orthorhombic FeMn3Zr2 in Ama2 by r2SCAN -> Zr 4d electron count per atom (filled states) 3.2, centroid of the occupied Zr 4d PDOS (EF = 0) -1.77 eV, Mn 3d electron count per atom (filled states) 5.7, centroid of the occupied Mn 3d PDOS (EF = 0) -2.67 eV, Fe 3d electron count per atom (filled states) 6.7, centroid of the occupied Fe 3d PDOS (EF = 0) -2.48 eV